compound & system & method & ⁶⁹Ga quadrupole coupling constant [MHz] & atomic spin population (Voronoi partitioning) [electrons] \\
\hline
β-Ga2O3 & complex of gallium-site iron and gallium-site magnesium, charge 0, spin 2, on the Ga site with 6 O at a mean 2.00 Å and the Ga site with 6 O at a mean 2.00 Å, about C1 symmetry, nucleus: Ga with 6 O at 1.92 to 2.11 Å, 3.06 Å from the atom with the most spin & PBEsol on HSE06 geometries & 13.3 & 0.004 \\
wurtzite GaN & gallium-site cadmium, charge 0, spin 1/2, about Cs symmetry, nucleus: Ga with 4 N at 1.92 to 1.96 Å, 5.17 Å from the atom with the most spin, mean of 2 alike & r²SCAN on HSE06 geometries & -7.16 & 0.002 \\